bare Ru(0001) versus amorphous HfO2 with 6.7 OH per nm², initial uptake of Hf(NO3)4 with no inhibitor, precursor at 10 Pa
functional: transition-state theory on rev-vdW-DF2//r2SCAN+rVV10 (no better than guessing on published processes)
remark: this method missed its lab check on sticking probabilities; first steps on ideal surfaces, not a film's selectivity; one patch of a glass that a learned potential made; this approach missed its lab check on selectivity; uptake on HfO2 may be too high; uptake on Ru(0001) may be too high
log10 of the Ru(0001)/HfO₂ uptake rate ratio at 150 °C: 0.0
log10 of the Ru(0001)/HfO₂ uptake rate ratio at 250 °C: 0.0
log10 of the Ru(0001)/HfO₂ uptake rate ratio at 350 °C: 0.1